DFT results

Compound  Space group  Functional  Cohesion energy calculated with SO coupling [eV atom⁻¹]
RbCaTaS4  P21/m  r2SCAN+rVV10  4.93
V6WRu  Amm2, #38  r2SCAN  5.38